crystal & symmetry & system & method & remark & result \\
\hline
monoclinic HfO2(001) between TaN(001) electrodes & - & Hf atom (bonded to 4 O at 1.94 to 2.16 Å and 1 N at 2.02 Å; 2.0 Å from the defect's centre; 2.9 Å into the monoclinic HfO2(001) from the electrode's outer plane) at an O vacancy (2.0 Å into the monoclinic HfO2(001) from the electrode's outer plane) in a stack & PBEsol ΔSCF on r2SCAN geometries & atoms' shifts narrowly missed their lab check; one small model of the interface; the stack has a lower, rebuilt form; atoms move off their sites; without the defect, a final state screened by an electron from the metal, up to 1 eV under the poorly screened one; a final state screened by an electron from the metal, up to 1 eV under the poorly screened one; the frozen core made Hf's shifts 21% too large in test molecules & core-level Hf 4f binding-energy shift (relative to the same atom without the defect) -0.23 eV; initial-state part of the Hf 4f shift (relative to the same atom without the defect) -0.40 eV; final-state (screening) part of the Hf 4f shift (relative to the same atom without the defect) 0.17 eV \\
amorphous HfO2 on amorphous In2O3 & - & Hf atom (bonded to 5 O at 2.01 to 2.19 Å and 1 F at 2.11 Å; bonded to the added F; 5.7 Å into the amorphous HfO2 from the other interface) at an O vacancy with added F (charge +1; 5.5 Å into the amorphous HfO2 from the interface) in a stack & PBEsol ΔSCF on HSE06 geometries & atoms' shifts narrowly missed their lab check; one small model of the interface; the frozen core made Hf's shifts 21% too large in test molecules & core-level Hf 4f binding-energy shift (relative to the mean line inside the amorphous HfO2 without the defect) 0.44 eV; initial-state part of the Hf 4f shift (relative to the mean line inside the amorphous HfO2 without the defect) 0.42 eV; final-state (screening) part of the Hf 4f shift (relative to the mean line inside the amorphous HfO2 without the defect) 0.02 eV \\
monoclinic hafnium oxide & P2$_1$/c, no. 14 & nearest-neighbor Ba$_{Hf}$–F$_{O}$ pair, charge -3, on the O site with 3 Hf at 2.04 to 2.14 Å, atom: Hf with 1 F at 2.04 Å and 6 O at 2.11 to 2.32 Å, 2.0 Å from the defect & HSE06 ΔSCF on r2SCAN geometries & such values missed their lab check, which had only other elements; the frozen core may make Hf's shifts 10 to 20% too large & core-level Hf 4f binding-energy shift (relative to the perfect crystal) -1.79 eV \\
HfO$_2$ (amorphous) on WS$_2$ (monolayer) & - & Hf atom (bonded to 5 O at 1.93 to 2.12 Å; 2.5 Å from the defect's centre; 2.0 Å into the amorphous HfO2 from the interface) at an O vacancy (charge +2; 2.1 Å into the amorphous HfO2 from the interface) in a stack & r2SCAN ΔSCF on HSE06+D3(BJ) geometries & atoms' shifts narrowly missed their lab check; one small model of the interface; includes a wider rearrangement of the stack; the frozen core made Hf's shifts 21% too large in test molecules & core-level Hf 4f binding-energy shift (relative to the mean line inside the amorphous HfO2 without the defect) 0.23 eV \\
a-HfO$_2$/a-InGaZnO$_4$ stack & - & Hf atom (bonded to 6 O at 2.00 to 2.20 Å; 2.5 Å from the defect's centre; 4.9 Å into the amorphous HfO2 from the interface) at an O vacancy (charge +2; 3.3 Å into the amorphous HfO2 from the interface) in a stack & r2SCAN ΔSCF on HSE06 geometries & atoms' shifts narrowly missed their lab check; one small model of the interface; the frozen core made Hf's shifts 21% too large in test molecules & core-level Hf 4f binding-energy shift (relative to the same atom without the defect) 0.32 eV \\
orthorhombic Hf$_{0.5}$Zr$_{0.5}$O$_2$(100)/amorphous SiO$_2$ stack & - & Hf atom (bonded to 8 O at 2.04 to 2.66 Å; 4.7 Å from the defect's centre; 0.7 Å into the orthorhombic Hf0.5Zr0.5O2 from the interface) at an O vacancy with added H (charge +3; 1.4 Å into the amorphous SiO2 from the interface) in a stack & PBEsol ΔSCF on HSE06 geometries & atoms' shifts narrowly missed their lab check; one small model of the interface; the alloy is an ordered stand-in; includes a wider rearrangement of the stack; atoms move off their sites; the passivant doesn't stay bonded at the defect; the frozen core made Hf's shifts 21% too large in test molecules & core-level Hf 4f binding-energy shift (relative to the same atom without the defect) 1.00 eV; initial-state part of the Hf 4f shift (relative to the same atom without the defect) 1.08 eV; final-state (screening) part of the Hf 4f shift (relative to the same atom without the defect) -0.08 eV \\
orthorhombic Hf$_{0.5}$Zr$_{0.5}$O$_2$ slab between the (111) surfaces of two TiN electrodes, with a further 5.6 O atoms per square nanometre & - & Hf atom (bonded to 6 O at 1.91 to 2.25 Å and 1 Cl at 2.42 Å; bonded to the added Cl; 3.0 Å into the orthorhombic Hf0.5Zr0.5O2 from the electrode's outer plane that the polarization points towards) at Cl on O's site (1.5 Å into the orthorhombic Hf0.5Zr0.5O2 from the electrode's outer plane that the polarization points towards) in a stack & PBEsol ΔSCF on r2SCAN geometries & atoms' shifts narrowly missed their lab check; one small model of the interface; the oxide has a head-to-head domain wall; without the defect, a final state screened by an electron from the metal, up to 1 eV under the poorly screened one; a final state screened by an electron from the metal, up to 1 eV under the poorly screened one; the frozen core made Hf's shifts 21% too large in test molecules & core-level Hf 4f binding-energy shift (relative to the same atom without the defect) -0.11 eV; initial-state part of the Hf 4f shift (relative to the same atom without the defect) 0.12 eV; final-state (screening) part of the Hf 4f shift (relative to the same atom without the defect) -0.23 eV \\
Hf$_{0.5}$Zr$_{0.5}$O$_2$/SiO$_2$ gate stack on Si(001) & - & Hf atom (bonded to 5 O at 1.91 to 2.21 Å and 1 H at 2.35 Å; bonded to the added H; 2.9 Å into the amorphous Hf0.5Zr0.5O2 from the SiO2/Hf0.5Zr0.5O2 interface nearest the channel's lower face) at interstitial H (charge -1; 4.7 Å into the amorphous Hf0.5Zr0.5O2 from the SiO2/Hf0.5Zr0.5O2 interface nearest the channel's lower face) in a stack & r2SCAN ΔSCF on HSE06 geometries & atoms' shifts narrowly missed their lab check; one small model of the interface; a final state kept from drawing electrons into an empty level; the frozen core made Hf's shifts 21% too large in test molecules & core-level Hf 4f binding-energy shift (relative to the mean line inside the amorphous Hf0.5Zr0.5O2 without the defect) -0.10 eV \\
monoclinic zirconia & - & nearest-neighbor Hf$_{Zr}$–H$_{i}$ pair, charge -1, atom: Hf with 7 O at 2.05 to 2.24 Å, part of the defect & r2SCAN ΔSCF & such values missed their lab check, which had only other elements; the frozen core may make Hf's shifts 10 to 20% too large & core-level Hf 4f binding-energy shift (relative to Hf on Zr's site at charge 0) -0.41 eV; initial-state part of the Hf 4f shift (relative to Hf on Zr's site at charge 0) -0.40 eV; final-state (screening) part of the Hf 4f shift (relative to Hf on Zr's site at charge 0) -0.01 eV \\
ordered Hf$_{0.5}$Zr$_{0.5}$O$_2$ & Pc, no. 7 & nearest-neighbor La$_{Hf}$–Y$_{Zr}$ pair, polar orthorhombic phase, Hf and Zr in alternate (001) planes, charge 0, atom: Hf with 8 O at 1.99 to 2.64 Å, 3.4 Å from the defect & PBEsol ΔSCF on r2SCAN geometries & such values missed their lab check, which had only other elements; the frozen core may make Hf's shifts 10 to 20% too large & core-level Hf 4f binding-energy shift (relative to the perfect crystal) -0.02 eV \\
HfO$_2$-on-silicon system with (001) substrate orientation & - & Hf atom (bonded to 6 O at 1.98 to 2.21 Å; 2.1 Å from the defect's centre; 6.8 Å into the amorphous HfO2 from the interface) at an O vacancy (charge +2; 6.6 Å into the amorphous HfO2 from the interface) in a stack & PBEsol ΔSCF on HSE06 geometries & atoms' shifts narrowly missed their lab check; one small model of the interface; a final state kept from drawing electrons into an empty level; without the defect, a final state kept from drawing electrons into an empty level; the frozen core made Hf's shifts 21% too large in test molecules & core-level Hf 4f binding-energy shift (relative to the same atom without the defect) 0.61 eV; initial-state part of the Hf 4f shift (relative to the same atom without the defect) 0.62 eV; final-state (screening) part of the Hf 4f shift (relative to the same atom without the defect) -0.01 eV \\
monoclinic HfO$_2$(010) film with Mo(110) top and bottom electrodes and 5.6 × 10¹⁴ cm⁻² of extra oxygen & - & Hf atom (bonded to 7 O at 1.97 to 2.34 Å; bonded to the added O; 2.8 Å into the monoclinic HfO2(010) from the electrode's outer plane) at interstitial O (3.8 Å into the monoclinic HfO2(010) from the electrode's outer plane) in a stack & LAK ΔSCF on r2SCAN geometries & atoms' shifts narrowly missed their lab check; one small model of the interface; includes a wider rearrangement of the stack; atoms move off their sites; without the defect, a final state screened by an electron from the metal, up to 1 eV under the poorly screened one; a final state screened by an electron from the metal, up to 1 eV under the poorly screened one; the frozen core made Hf's shifts 21% too large in test molecules & core-level Hf 4f binding-energy shift (relative to the same atom without the defect) 0.18 eV \\
(001)-oriented monoclinic HfO$_2$ between two (111)-oriented TiN electrodes & - & Hf atom (bonded to 5 O at 1.97 to 2.23 Å; bonded to the added O; 2.6 Å into the monoclinic HfO2(001) from the electrode's outer plane) at interstitial O (0.9 Å outside the electrode's outer plane) in a stack & PBEsol ΔSCF on r2SCAN geometries & atoms' shifts narrowly missed their lab check; one small model of the interface; without the defect, a final state screened by an electron from the metal, up to 1 eV under the poorly screened one; a final state screened by an electron from the metal, up to 1 eV under the poorly screened one; the frozen core made Hf's shifts 21% too large in test molecules & core-level Hf 4f binding-energy shift (relative to the same atom without the defect) -0.06 eV; initial-state part of the Hf 4f shift (relative to the same atom without the defect) -0.21 eV; final-state (screening) part of the Hf 4f shift (relative to the same atom without the defect) 0.15 eV \\
HfO$_2$/SiO$_2$ dielectric stack on the (001) surface of Si$_{0.5}$Ge$_{0.5}$ constrained in plane to the Si lattice constant & - & Hf atom (bonded to 6 O at 1.95 to 2.48 Å; 0.8 Å into the amorphous SiO2 from the SiO2/HfO2 interface nearest the channel's lower face) in a stack & HSE06 ΔSCF & atoms' shifts narrowly missed their lab check; one small model of the interface; the alloy is an ordered stand-in; a final state kept from drawing electrons into an empty level; the frozen core made Hf's shifts 21% too large in test molecules; includes this model's interface dipole & core-level Hf 4f binding-energy shift (relative to the mean line inside the amorphous HfO2) 0.48 eV \\
a-HfO$_2$/a-InGa$_3$Zn$_2$O$_8$ stack & - & Hf atom (bonded to 6 O at 1.98 to 2.37 Å; 5.6 Å from the defect's centre; 1.3 Å into the amorphous HfO2 from the interface) at an O vacancy with added H (charge +3; 4.2 Å into the amorphous InGa3Zn2O8 from the interface) in a stack & r2SCAN ΔSCF on HSE06 geometries & atoms' shifts narrowly missed their lab check; one small model of the interface; includes a wider rearrangement of the stack; atoms move off their sites; the passivant doesn't stay bonded at the defect; the frozen core made Hf's shifts 21% too large in test molecules & core-level Hf 4f binding-energy shift (relative to the mean line inside the amorphous HfO2 without the defect) 0.37 eV \\
a-HfO$_2$/a-SiO$_2$ stack & - & Hf atom (bonded to 6 O at 1.95 to 2.42 Å; bonded to the added O; 1.0 Å into the amorphous HfO2 from the interface) at interstitial O (charge +1; spin moment 1 μB; 0.6 Å into the amorphous HfO2 from the interface) in a stack & HSE06 ΔSCF & atoms' shifts narrowly missed their lab check; one small model of the interface; the mean of any spin-split line; a lower structure may be missing; the frozen core made Hf's shifts 21% too large in test molecules & core-level Hf 4f binding-energy shift (relative to the mean line inside the amorphous HfO2 without the defect) 0.72 eV \\
α-alumina & - & nearest-neighbor C$_{Al}$–Hf$_{Al}$ pair, charge +2, atom: Hf with 6 O at 2.02 to 2.06 Å, part of the defect & PBEsol ΔSCF on r2SCAN geometries & such values missed their lab check, which had only other elements; the frozen core may make Hf's shifts 10 to 20% too large & core-level Hf 4f binding-energy shift (relative to Hf on Al's site at charge +1) -0.42 eV \\
W(110)/m-HfO$_2$(010)/W(110) MIM stack & - & Hf atom (bonded to 5 O at 2.08 to 2.17 Å and 1 W at 3.18 Å; 4.3 Å from the defect's centre; 3.0 Å into the monoclinic HfO2(010) from the electrode's outer plane) at C on O's site (1.4 Å outside the electrode's outer plane) in a stack & LAK ΔSCF on r2SCAN geometries & atoms' shifts narrowly missed their lab check; one small model of the interface; atoms move off their sites; without the defect, a final state screened by an electron from the metal, up to 1 eV under the poorly screened one; a final state screened by an electron from the metal, up to 1 eV under the poorly screened one; the frozen core made Hf's shifts 21% too large in test molecules & core-level Hf 4f binding-energy shift (relative to the same atom without the defect) -0.16 eV \\
a-HfO$_2$/a-In$_3$GaZn$_2$O$_8$ stack & - & Hf atom (bonded to 6 O at 2.02 to 2.47 Å and 1 H at 2.33 Å; bonded to the added H; 4.5 Å into the amorphous HfO2 from the interface) at interstitial H (charge +1; 5.6 Å into the amorphous HfO2 from the interface) in a stack & r2SCAN ΔSCF on HSE06 geometries & atoms' shifts narrowly missed their lab check; one small model of the interface; the frozen core made Hf's shifts 21% too large in test molecules & core-level Hf 4f binding-energy shift (relative to the mean line inside the amorphous HfO2 without the defect) 0.59 eV \\
monoclinic HfO2(001) between Ti3AlC(001) electrodes & - & Hf atom (bonded to 4 O at 1.96 to 2.34 Å, 1 Al at 3.05 Å and 1 La at 3.33 Å; bonded to the added La; 2.8 Å into the monoclinic HfO2(001) from the electrode's outer plane) at La on Ti's site (0.5 Å outside the electrode's outer plane) in a stack & LAK ΔSCF on r2SCAN geometries & atoms' shifts narrowly missed their lab check; one small model of the interface; atoms move off their sites; the stack's own moments are left out; without the defect, a final state screened by an electron from the metal, up to 1 eV under the poorly screened one; a final state screened by an electron from the metal, up to 1 eV under the poorly screened one; the frozen core made Hf's shifts 21% too large in test molecules & core-level Hf 4f binding-energy shift (relative to the same atom without the defect) -0.33 eV \\